PET-OMAD-S (machine-learned potential) run on InGa2As3 (I-4m2) finished: elastic modulus C44 = 40.00 GPa, isotropic Poisson ratio (VRH) = 0.282, empirically estimated Vickers hardness = 4.582 GPa, polycrystalline longitudinal sound velocity = 4.301 km s⁻¹, vt (polycrystal) = 2.368 km s⁻¹, ΘD (elastic) = 270.5 K
GGA-PBE run on antifluorite potassium telluride, +2% biaxial strain in the (001) plane, other dimensions held finished: calculated minimum direct band gap = 2.118 eV